Q: What does r2SCAN molecular dynamics give for the recoil ejection of Br from the surface of Br-modified Mo(110) (1.2 Br nm⁻² added to the bare surface) (outermost Br atom with 3 Br-Mo bonds to the surface, recoil along the outward surface normal, 0.84 nm² cell, 0 K) (remark: this method missed its lab check on differences between elements' cohesive energies)?
A: The minimum recoil kinetic energy needed to escape the surface is 4.23 eV and the threshold recoil energy normalized to the frozen-atom removal energy is 1.03.

Task: estimate the r2SCAN molecular dynamics result for the recoil ejection of HfF from the surface of initially bare amorphous HfO2, then modified (O replaced by 2 F: 7.5 per nm²) (kick along the outward normal to the group HfF as a whole, which has 6 Hf-F bonds to the surface and whose Hf lies 1.82 Å below the highest atom, 1.19 nm² cell at 0 K) (remark: not checked against measurements; may be off, as the trajectory didn't conserve energy well; a learned potential made the glass; the threshold for a recoil of one of its atoms alone could be quite different).
Answer: threshold recoil energy at which the Hf leaves as HfF4 8.35 eV

Q: What does r2SCAN molecular dynamics give for the recoil ejection of F from the surface of initially bare W(110), then modified (added F: 14.2 per nm²) (kick along the outward normal to the F atom, which has 2 F-W bonds to the surface and is outermost, 0.85 nm² cell at 0 K) (remark: this method missed its lab check on differences between elements' cohesive energies)?
A: The minimum recoil kinetic energy needed to escape the surface is 5.42 eV and the threshold recoil energy normalized to the frozen-atom removal energy is 1.02.